Calculated properties

When an O atom (neighbours Ga at 1.82 Å (which has 4 O), Ga at 1.84 Å (4 O), Ga at 2.01 Å (5 O); 2.35 Å from the defect) at interstitial H (charge -1; as H on metal; nearest metals In at 1.7 Å, Ga at 1.9 Å, Ga at 2.9 Å, In at 3.4 Å and In at 3.5 Å) in amorphous InGaZnO4 is calculated with HSE06 ΔSCF on r2SCAN geometries (remark: not checked against measurements; a learned potential made the glass; usually not the lowest form at this charge; without the cell's charged background, about 0.2 eV higher per unit of positive charge), the core-level O 1s binding-energy shift (relative to its element's mean in the defect-free film) is -0.18 eV.
When a free-standing (-111) slab of monoclinic (P21/c) HfO2 with 5 cation layers (NH-for-O exchange at a coverage of 4 per 44 Å² on each surface) is calculated with r2SCAN+rVV10 (remark: not checked against measurements), the spacing between cation layers 1 and 2 (counted from the surface, mean of both faces) is 3.118 Å and the spacing between cation layers 2 and 3 (counted from the surface, mean of both faces) is 3.149 Å.
When the reaction Ru(tmm)(CO)3 → Ru(tmm)(CO)2* + CO* (Ru(tmm)(CO)3 = tricarbonyl(trimethylenemethane)ruthenium) at a full inhibitor layer of (dimethylamino)trimethylsilane (bound by SiMe3(NMe2) → SiC5H14N* + ½ H2; 1.9 per nm²) on bare ruthenium(0001) (lateral cell area 1.57 nm², under 10 Pa of gas) is calculated with transition-state theory on rev-vdW-DF2//r2SCAN+rVV10 (remark: not checked against measurements; from a constrained structure, not a true saddle; the inhibitors move aside, over an unknown barrier; the top may be a constrained point on the way into the layer; with estimated vibrations), the Arrhenius activation energy of the reaction from the adsorbed state (250 °C) is 0.97 eV, the log10 of the rate constant of the reaction from the adsorbed state in s⁻¹ (250 °C) is 2.7, the log10 of the reverse rate constant in s⁻¹ (250 °C) is -20.3 and the log10 of the reaction probability per collision (250 °C) is -16.4.
When NH3 adsorbed on a full inhibitor layer of (dimethylamino)trimethylsilane (bound by SiMe3(NMe2) + H* → SiC3H9* + C2H7N; 2.8 per nm²) on OH-terminated amorphous SiO2 (4.1 OH nm⁻²) (slab cell with a surface area of 1.45 nm²) is calculated with r2SCAN+rVV10 (remark: one patch of a glass that a learned potential made; the slab has a lower form), the shortest distance from the molecule's H to the surface's O is 2.24 Å and the net Bader charge of the adsorbed molecule is 0.00 e.
We ran optB88-vdW//rev-vdW-DF2 on a (102)-oriented surface of RhSi (No. 62) (outer planes as cut: Rh/Rh/Si/Rh at depths of 0.0/0.5/1.1/1.4 Å, axes: 5.6 × 3.1 × 6.4 Å) (remark: not checked against measurements) and found that its surface energy (at mid-range chemical potentials) is 2.22 J/m².
When B_i at the C54-TiSi2(001)/TiN(111) CSL interface (Ti-terminated TiN) (one solute atom per 1.38 nm², matched at 7:19 surface cells, rotated by 4.2°, TiN strained by -3.1% and -3.6%, with a the shortest axis and c the longest) is calculated with GGA-PBEsol (remark: the same calculation in r2SCAN missed its lab check; an idealized interface, with no sites tried inside the TiN; the host has moments that may be an artifact; the interface was relaxed in a higher electronic state; the conductor would break within itself first), the Rice-Wang change in the work of separation per solute atom (negative if embrittling) (solute on the TiN fracture surface) is 1.29 eV.
We ran r²SCAN on a nitrogen–gallium defect pair (N_{Si}–Ga_{Si}) in Si (charge 0, C3v symmetry, local vibrational mode: the only one, 2-fold degenerate) and found that its share of the mode's kinetic energy (on the defect's N) is 0.78, its share of the mode's kinetic energy (on a Si 1.88 Å from the defect's N, the highest in share of 3 such) is 0.07, its share of the mode's kinetic energy (on a Si 1.88 Å from the defect's N, the 2nd highest in share of 3 such) is 0.07 and its share of the mode's kinetic energy (on a Si 1.88 Å from the defect's N, the 3rd highest in share of 3 such) is 0.07.